DFT results

| formula | case | theory | remark | electronic reaction energy [eV] | reaction free energy with each gas at 1 bar (200 °C) [eV] | reaction free energy with each gas at 1 bar (300 °C) [eV] | reaction free energy with each gas at 1 bar (400 °C) [eV] |
|---|---|---|---|---|---|---|---|
| the reaction Ru(acac)3(g) + 8 O3(g) → Ru(s) + 15 CO2(g) + 21/2 H2(g) | acac: acetylacetonate | optB88-vdW//rev-vdW-DF2 | this method missed its lab check, putting depositions too far uphill | -56.49 | -68.22 | -70.31 | -72.40 |